Simulation summary

D023 HfAl3 [I4/mmm]; LDA; N(E) within ~0.4 eV of EF: 0.274 states/eV per atom
Ag₂KSbS₄ [I4̄2m, No. 121], Mn substitutional on Ag, 1 out of 8; HSE06; largest on-site spin moment: 4.396 μB
Ga₆As₅N [P31m, No. 157]; r2SCAN; mean atomic volume: 20 Å³ per atom
ZB indium phosphide, (110)-oriented surface, t_film = 12.6 Å; HSE06@PBE; ionization potential (IP): 5.6 eV; vs experiment: ionisation energy = 5.77 eV (single crystal, (110) face, 1x1 surface)
PdSe2 [Pa-3], (001) surface, 9.3 Å film; PBE; mean nearest-neighbor separation: 2.474 Å; height difference between the highest and lowest nuclei in the film: 7.872 Å; min. internuclear distance: 2.403 Å
copper [Fm3̄m, No. 225]; r2SCAN; N(E) within ~0.2 eV of EF: 0.283 states/eV per atom; ⟨vF⟩: 11.44 10⁵ m/s
Cd3HgZnTe5 [Cm], (010) surface, 6.8 Å film; HSE06@PBE; EA: 3.5 eV
intermetallic MoNi [P4/mmm, No. 123], (110)-oriented surface, t_film = 11.1 Å; rSCAN (remark: doubtful: it includes the strain energy of another functional's geometry); surface energy per unit area: 2.6 J/m2
orthorhombic BaCl2 [Pnma], (001) surface, 14.0 Å film; PBEsol+D3 (remark: doubtful: it includes the strain energy of another functional's geometry); surface energy per unit area: 0.4 J/m2
zirconia [Pca2₁, No. 29], (100)-oriented surface, t_film = 10.5 Å; r2SCAN; mean nearest-neighbor separation: 2.034 Å; height difference between the highest and lowest nuclei in the film: 9.854 Å; min. internuclear distance: 2.025 Å
PtIrGeSi [Pmn2₁, No. 31], (100)-oriented surface, t_film = 3.6 Å; PBEsol; work function: 4.8 eV
Li4NH [I41/a], (001) surface, 7.4 Å film; PBE0@PBE; computed smallest valence-to-conduction band gap at the same k-point: 2.770 eV
monoclinic rubidium tantalate; PBEsol; formation enthalpy: -2.7 eV per atom
Ga₂CO [P3m1, No. 156], (112̄0)-oriented surface, t_film = 8.3 Å; PBE+D3(BJ); computed band gap: 0.0 eV
InBi [P63/mmc], (11-20) surface, 4.3 Å film; PBE; computed band gap: 0.0 eV
GaAl₃N₄ (gallium aluminum nitride) [P3m1, No. 156], (112̄0)-oriented surface, t_film = 4.7 Å; PBEsol; surface energy per unit area: 2.3 J/m2
Zr3C2 [R-3c]; LDA; N(E) within ~0.4 eV of EF: 0.621 states/eV per atom
GeSi5 [P3m1], In substituting for Si (site 4 of 10), 2.5% In; PBE; cell length a: 3.899 Å; c lattice constant: 19.38 Å; avg. dopant–NN distance (4 neighbors): 2.552 Å; relative change in mean atomic volume: 1.200 %
HfTiB₂ (hafnium titanium boride) [Pmn2₁, No. 31]; PET-OMat-S (machine-learned potential); B0: 188 GPa
rock-salt scandium nitride, (001)-oriented surface, t_film = 9.0 Å; BLYP; EA: 3.1 eV
NiCdSn2 [P-3m1], (10-10) surface, 14.6 Å film; PET-OMat-S (machine-learned potential); surface energy per unit area: 0.6 J/m2
GaInNSb [R3m, No. 160], neutral native Ga interstitial, 28-atom cell, μi = μi(pure element); PBE (remark: doubtful: it includes the strain energy of another functional's geometry); formation enthalpy: 1.9 eV
MoReSe₄ (molybdenum rhenium selenide) [Cm, No. 8], 2D slab, 2-layer slab; PBEsol; work function: 4.2 eV
GaAl3B2As5P [Cm]; WC (remark: doubtful: it includes the strain energy of another functional's geometry); formation enthalpy: -0.1 eV per atom
ScTlS₂ (scandium thallium sulfide) [P6₃/mmc, No. 194], (112̄0)-oriented surface, t_film = 9.5 Å; HSE06; EA: 2.4 eV
α-ThSi2-type LaSi2 [I41/amd], neutral Si vacancy, 30-atom cell; r²SCAN+SOC; N(E) within ~0.4 eV of EF: 0.407 states/eV per atom
zinc-blende cadmium selenide; HSE06@PBE; computed smallest valence-to-conduction band gap at the same k-point: 1.321 eV; vs experiment: band gap = 1.7 eV (sphalerite, 300 K, direct)
rutile SnO2 [P42/mnm], (001) surface, 6.4 Å film; vdW-DF-cx (remark: doubtful: it includes the strain energy of another functional's geometry); surface energy per unit area: 2.0 J/m2
TaMnSi₄ (tantalum manganese silicide) [C2/m, No. 12]; PET-OMat-S (machine-learned potential); B0: 175 GPa
pyrite-type platinum diantimonide; r2SCAN; N(E) within ~0.4 eV of EF: 0.140 states/eV per atom
B₂PN [P4̄m2, No. 115]; LDA; mean atomic volume: 8 Å³ per atom
Na₃LiNb₄O₁₂ (sodium lithium niobium oxide) [C2, No. 5]; PBEsol; average high-frequency dielectric constant: 3.913; directionally averaged long-wavelength refractive index: 1.978